| crystal | space group | case | theory | remark | result |
|---|---|---|---|---|---|
| rock-salt EuS | Fm-3m | +1.6% uniaxial strain along [111] | PBE | doubtful | density of states within about 0.2 eV of the Fermi energy 0.721 states/eV per atom; DOS spin polarization near EF 83.15 % |
| ordered Cd0.5Zn0.5Se0.5Te0.5 | R3m, rhombohedral | - | PBEsol | - | formation energy per atom -0.5 eV per atom |
| GeSiCSn | Pmm2, orthorhombic | at a pressure of 3 GPa | PBEsol | - | density of states within about 0.2 eV of the Fermi energy 0.254 states/eV per atom; Fermi-surface average of vF 8.560 10⁵ m/s |
| ordered Cd0.75Zn0.25Se | Pm, monoclinic | at a pressure of 8 GPa | PBEsol | without LO-TO splitting | top zone-centre optical mode 259 1/cm |
| ordered Hg0.25Cd0.75S0.75Se0.25 | P3m1, trigonal | - | PET-OMat-S (machine-learned potential) | without LO-TO splitting | top zone-centre optical mode 275 1/cm |
| ordered Sn0.25Si0.75 | Pmn21, orthorhombic | shear strain of +5.4% between the [010] and [100] directions | GFN1-xTB (tight binding) | - | strain energy per atom 4.707 meV per atom; shearing stress 1.141 GPa |
| BiLi3S3 | R3c, rhombohedral | at a pressure of 15 GPa | PBEsol | - | average volume per atom 15 Å³ per atom |
| Ga4Ni3 | C2/m, monoclinic | - | PBEsol | - | formation energy per atom -0.3 eV per atom |